formula & system & functional & remark & result \\
\hline
amorphous Ga2O3 & Ga atom (bonded to 5 O; 3.96 Å from the defect) at interstitial H (charge -1; as a hydroxyl; nearest metals Ga at 2.3 Å, Ga at 2.3 Å, Ga at 2.4 Å, Ga at 2.5 Å and Ga at 2.9 Å) & HSE06 on r2SCAN geometries & such values missed their lab check; a learned potential made the glass; metals trap two of the electrons; includes a lasting rearrangement of the glass & ⁷¹Ga quadrupolar coupling constant C_Q -24.0 MHz \\
Si-centred dangling bond with C₃ back-bonds near the nitrogen-incorporated SiO₂/4H-SiC polar-face interfaces & 0.7 Å into the 4H-SiC from interface 1, the Si face, (0001), of 4H-SiC against nitrided SiO2, total charge 0, reaction: Si-H + HF → Si-F + H2 & HISS + transition-state theory with a kT/h prefactor & one path at one site in one model; the products have a lower arrangement; not checked against measurements & base-10 logarithm of the reverse rate constant (s⁻¹) including zero-point energy at 125 °C -22.1; base-10 logarithm of the reverse rate constant (s⁻¹) including zero-point energy at 400 °C -7.5 \\
Ir(Me-amd)(CO)₂ + O → Ir(CH₃NC(CH₃)NCH₂)(CO)₂ + OH in the gas phase & Me-amd: N,N'-dimethylacetamidinate & r2SCAN-D4//ωB97X-D3(BJ) & the same calculation in ωB97M-V missed its lab check on activation energies; the saddle lies below the separated products & activation enthalpy ΔH‡ at 298 K for the triplet pathway from isolated reactants -111.1 kJ/mol \\
amorphous InGaZnO_x (In/Ga/Zn molar ratio 1/4/1) & 14 O atoms (those within 4 Å of the defect) at an O vacancy (charge 0; the missing O was bonded to 1 In and 2 Ga; nearest metals Ga at 1.8 Å, In at 1.8 Å, Ga at 2.6 Å, Ga at 3.3 Å and Ga at 3.3 Å) & DFT-r2SCAN & not checked against measurements; a learned potential made the glass & mean initial-state chemical shift in O 1s binding energy with respect to the same sites in the defect-free host 0.03 eV \\
Cl grain-boundary diffusion in fcc Rh along the Σ5 (310)[001] symmetric tilt boundary & - & RPBE & the same calculation in r2SCAN missed its lab check & Cl_Rh–V_Rh pair migration barrier along [001] 1.34 eV; Cl_Rh–V_Rh pair migration barrier along [13̄0] 1.35 eV; E_m^[13̄0] (Cl interstitial/interstitialcy) 0.96 eV \\
CH₃CH(CH₃)NCCH₃* dissociating to CH₃C(CH₃)NCCH₃* + H* on Al/Cu-terminated θ-CuAl₂(101) & - & rev-vdW-DF2 & not checked against measurements & reaction energy for separately adsorbed reactants and products 0.77 eV \\
decomposition of adsorbed SiCl₄ to adsorbed SiCl₃ and adsorbed Cl on silicon-terminated tetragonal WSi₂(112) with 14.5 extra silicon atoms preadsorbed per square nanometer & 1.24 nm² cell & r2SCAN+rVV10//rev-vdW-DF2 & the same calculation in rev-vdW-DF2 missed its lab check on clean surfaces' barriers; the search may have missed a lower arrangement of the layer; the saddle is mainly another motion than the bond's breaking & E_TS relative to the gas-phase reactant 0.07 eV \\
amorphous In-Ga-Zn oxide (In:Ga:Zn = 10:1:1) & In atom (bonded to 5 O; 2.70 Å from the defect) at an O vacancy (charge +2; the missing O was bonded to 4 In; nearest metals In at 2.1 Å, In at 2.2 Å, In at 2.5 Å, In at 2.7 Å and In at 3.0 Å) & DFT-r2SCAN & not checked against measurements; a learned potential made the glass; includes a lasting rearrangement of the glass; without the cell's charged background, about 0.2 eV higher per unit of positive charge; with the core hole its sign may differ & In 1s BE shift (initial state only) vs. mean In BE of the defect-free film -0.12 eV; In 1s binding energy shift in the initial-state approximation, relative to the same atom without the defect -0.22 eV \\